At the DFT-PBE level, TaWMo2P4 (space group Cm) shows a min. Mo–1NN distance of 2.458 Å and a longest center-to-vertex distance in the Mo coordination polyhedron of 2.509 Å. According to DFT-PBE, SnPt3SSe7 (space group P3m1) has a DOS within ~0.4 eV of EF of 0.203 states/eV per atom. Experimentally, K2PdCl4 (P4/mmm) has a formation enthalpy of -1095 kJ/mol (298.15 K). At the PET-MAD-S 1.6 (machine-learned potential) level, K2PdCl4 (space group P4/mmm) shows a formation enthalpy of -1.64 eV per atom. According to MACE-MPA-0 (machine-learned potential), rhombohedral CoAg₂Cu₂ (space group R3m) (+0.5% biaxial strain in the (0001) plane) has a strain energy Es of 0.547 meV per atom and a mean in-plane stress σ∥ (positive = tensile) of 1.196 GPa.